Q: What does PBEsol give for randomly placed W atoms on Ti sites in TiSi2 (Fddd) (11.9 per 100 lattice sites, or 36% of the Ti sites)?
A: The smallest nearest-neighbour separation between tungsten atoms is 3.15 Å, the d_min(W–Ti) is 3.12 Å, the d_min(W–Si) is 2.53 Å, the smallest nearest-neighbour separation between titanium atoms is 3.12 Å, the d_min(Ti–Si) is 2.51 Å and the smallest nearest-neighbour separation between silicon atoms is 2.47 Å.

Task: estimate the HSE06 result for the In-vacancy pair (InGa–VGa) in gallium(III) nitride (charge -1, spin 1, about Cs symmetry, nucleus: N with 3 Ga at 1.92 to 1.93 Å, with the most spin, mean of 2 alike).
Answer: p contribution to the site's PAW-sphere spin magnetisation 0.534 electrons

Q: What does r2SCAN give for interstitial C (C_i) diffusion in zircon-type ZrSiO4 (path: the lowest for long-range travel along one line, charge -2) (remark: a rival form or path lies close; not checked against measurements)?
A: The lowest eigenvalue of the saddle-point elastic dipole tensor relative to the orientation-averaged ground state (positive for lattice expansion) is -22.7 eV, the middle principal value of the elastic dipole difference between the transition state and the orientational average of the ground state, positive for expansion is -8.5 eV and the maximum eigenvalue of the elastic dipole difference P_saddle − ⟨P_gs⟩, with ⟨ ⟩ the average over orientations (positive = expansive) is -1.2 eV.

Task: estimate the RPBE on r2SCAN geometries result for interstitial Mg (Mg_i) diffusion in vanadium aluminum carbide (#194) (remark: not checked against measurements; a structure wasn't relaxed in its final electronic state).
Answer: barrier to migration parallel to the (001) plane 0.42 eV, upper bound on the migration barrier for three-dimensional diffusion 6.82 eV, formation energy of the highest transition state for Mg migration, referenced to bulk Mg 4.81 eV, energy of the true interstitial relative to the lowest-energy configuration, in which it occupies a host site 0.22 eV and activation energy for migration as a true interstitial, with no stop on a host atom's site 0.21 eV